First-principles data

We ran r2SCAN on zinc-blende cadmium(II) telluride (F-43m, cubic) (+3% shear deformation between [001] and [110]) and found that its ΔE vs. the undeformed cell is 1.993 meV/atom and its shear stress component is 0.598 GPa.
When RhSrBaH5 (Imm2, orthorhombic) (+1.2% strain applied along the [100] axis) is calculated with SevenNet-l3i5 (machine-learned potential), the ΔE vs. the undeformed cell is 0.286 meV/atom and the tension-positive uniaxial stress is 0.505 GPa.
When AlIn5P5Sb (Pmm2, orthorhombic) (uniaxial ε_[100] = +2%, ε_⊥ = 0) is calculated with PBEsol, the ΔE vs. the undeformed cell is 3.573 meV/atom and the tension-positive uniaxial stress is 2.201 GPa.
When fluorite calcium difluoride (-1% strain applied along the [111] axis) is calculated with MACE-MPA-0 (machine-learned potential), the ΔE vs. the undeformed cell is 0.290 meV/atom and the tension-positive uniaxial stress is -0.663 GPa.